Calculated properties

Task: estimate the r2SCAN meta-GGA result for Sc-doped wurtzite AlN with Sc on 37.5% of cation sites (unstressed, one Al₃₀Sc₁₈N₄₈ SQS, uniform polarity inversion across the flat-layer hexagonal state).
Answer: spontaneous polarization (half the charge switched along c) 109.1 μC/cm²

Q: What does LAK on r²SCAN geometries give for an H atom (neighbours Zn at 1.74 Å (which has 4 O), Zn at 1.76 Å (4 O); nearest O at 2.41 and 2.43 Å) with the most spin in its sphere at interstitial H (charge 0; as H on metal; nearest metals Zn at 1.7 Å, Zn at 1.8 Å, Zn at 2.5 Å, Zn at 2.8 Å and Zn at 2.8 Å) in amorphous In-Zn-O with In:Zn = 1:3 (remark: a learned potential made the glass; the structure isn't a minimum in HSE06; this form is never the stable one in HSE06)?
A: The net s spin on the atom (in its PAW sphere) is 0.172 electrons.

Q: What does LAK on r²SCAN geometries give for an O atom (bonded to 1 In and 2 Ga; 3.22 Å from the defect) at an O vacancy (charge +2; the missing O was bonded to 1 In and 2 Ga; nearest metals In at 1.8 Å, Ga at 1.9 Å, Ga at 2.2 Å, Ga at 3.5 Å and Zn at 3.7 Å) in amorphous In-Ga-Zn oxide (In:Ga:Zn = 1:2:1) (remark: such values missed their lab check; a learned potential made the glass; includes a lasting rearrangement of the glass)?
A: The quadrupole coupling C_Q of ¹⁷O is 4.31 MHz.

Q: What does HSE06 hybrid DFT give for HfO₂/Si(001) interface with a nearby oxygen vacancy (5.2 Å inside the a-HfO₂ layer, measured from interface 2 at the lower Si (001) face, site with 3 Hf neighbours) (remark: one site in one model; one charge is only metastable; the glass itself may hold the carrier; this method missed its lab check)?
A: The transition level above valence band of Si (+1/0) is 1.14 eV, the transition level below conduction band of Si (+1/0) is -0.01 eV, the transition level above valence band of amorphous HfO2 (+1/0) is 3.83 eV and the transition level below conduction band of amorphous HfO2 (+1/0) is 1.73 eV.

Q: What does r²SCAN-D4//ωB97X-D3(BJ) give for dissociative electron capture by gaseous PtO(OH) to give Pt(OH) + O⁻ (remark: not checked against measurements)?
A: The thermochemical threshold energy at 0 K is 3.35 eV.

Q: What does r²SCAN + T-matrix and Boltzmann transport give for a S_Si center in silicon (charge +2, defect conc. 1E20 cm-3, w/o free-carrier scattering) (remark: this method missed its lab check on dopants that give free carriers)?
A: The lattice thermal conductivity at 200 K is 204 W/(m K), the lattice thermal conductivity at 400 K is 91.2 W/(m K) and the lattice thermal conductivity at 600 K is 59.2 W/(m K).

Task: estimate the transition-state theory on optB88-vdW//r²SCAN+rVV10 result for the reaction AlMe2(OiPr) → AlMe(OiPr)* + Me* (AlMe2(OiPr) = isopropoxodimethylaluminium) at a full inhibitor layer of acetic acid (bound by AcOH → C2H3O2* + ½ H2; 7.4 per nm²), less one molecule per cell, on clean (110) surface of tungsten (1.48 nm² periodic slab, gas held at 10 Pa) (remark: not checked against measurements; from a constrained structure, not a true saddle; the inhibitors move aside, over an unknown barrier; with estimated vibrations).
Answer: Arrhenius activation energy of the reaction from the adsorbed state (250 °C) 1.87 eV, log10 of the rate constant of the reaction from the adsorbed state in s⁻¹ (250 °C) -7.3, log10 of the reverse rate constant in s⁻¹ (250 °C) -6.4 and log10 of the reaction probability per collision (250 °C) -20.5

Task: estimate the PBEsol on HSE06 geometries result for the model's 16 N atoms bonded to four Ga in the Al0.25Ga0.75N in a stack of Si₃N₄/Al₀.₂₅Ga₀.₇₅N stack with interfaces on the polar Al₀.₂₅Ga₀.₇₅N faces (remark: atoms' shifts narrowly missed their lab check; one small model of the interface).
Answer: mean initial-state N 1s binding-energy shift (relative to the mean line inside the Al0.25Ga0.75N) 0.25 eV, lowest initial-state N 1s binding-energy shift (relative to the mean line inside the Al0.25Ga0.75N) -0.10 eV and highest initial-state N 1s binding-energy shift (relative to the mean line inside the Al0.25Ga0.75N) 0.50 eV

Q: What does HSE06 on r²SCAN geometries give for an O atom (bonded to 1 In, 1 Ga and 2 Zn; 2.46 Å from the defect) at interstitial H (charge -1; as H on metal; nearest metals Ga at 1.6 Å, Zn at 2.0 Å, In at 2.7 Å, Zn at 3.0 Å and Zn at 3.3 Å) in amorphous In-Ga-Zn oxide (In:Ga:Zn = 4:2:3) (remark: such values missed their lab check; a learned potential made the glass; usually not the lowest form at this charge)?
A: The quadrupole coupling C_Q of ¹⁷O is -2.56 MHz.

Q: What does RPBE on r²SCAN geometries give for vacancy-mediated migration of Li in tetragonal copper dialuminide (I4/mcm) (on the Al sublattice, in a pair with one Al vacancy) (remark: not checked against measurements; an upper bound; activation energies built on it missed their lab check)?
A: The migration barrier (within the (110) plane) is 1.00 eV, the upper bound on the migration barrier (in all three dimensions) is 1.31 eV and the top of the highest hop in which the guest moves (above the lowest guest-vacancy pair) is 0.64 eV.

Q: What does optB88-vdW//r²SCAN+rVV10 give for the reaction O-[C3H9Si]* + HfCl4 → O-HfCl3* + [C3H9Si]Cl at a full inhibitor layer of (dimethylamino)trimethylsilane (bound by SiMe3(NMe2) + H* → SiC3H9* + C2H7N; 2.5 per nm²) on amorphous HfO2 with 6.7 OH per nm² (1.19 nm² cell) (remark: not checked against measurements; one patch of a glass that a learned potential made)?
A: The transition-state energy (relative to the separated reactants) is -0.08 eV, the activation barrier (from the adsorbed state) is 1.06 eV, the reaction energy (from the separated reactants to the adsorbed products) is -1.27 eV and the reaction energy (from the separated reactants to the separated products) is -0.85 eV.

Task: estimate the harmonic transition-state theory on rev-vdW-DF2 result for the bond scission of adsorbed CH₃NH that gives CH₃* and NH* on Si-terminated C54-type TiSi₂(111) (remark: this method missed its lab check on barriers).
Answer: log10 of the forward rate constant in s⁻¹ (200 °C) -4.8, log10 of the forward rate constant in s⁻¹ (300 °C) -1.5 and log10 of the forward rate constant in s⁻¹ (400 °C) 0.8